Computed values

SiO2 on Si0.75Ge0.25(110) coherently strained to Si, Si dangling bond (backed by three Si, a centre of the Pb family) near the interface, 0.7 Å into the Si0.75Ge0.25 from interface 2, total charge 0, reaction: Si-H + HF → Si-F + H2 by HISS (remark: one path at one site in one model; an end point may not be fully relaxed; not checked against measurements) => energy of the transition state with respect to a lone neutral passivated site and a free HF molecule 2.14 eV, energy of the separated products relative to the separated reactants -0.62 eV